{"compound": "Cu3Pd", "space_group": "P6_3/mmc", "method": "HSE06", "calculated energy gap [eV]": 0.0, "experiment": "Cu3Pd (Fm-3m): band gap 0 eV (a metal, no gap)"}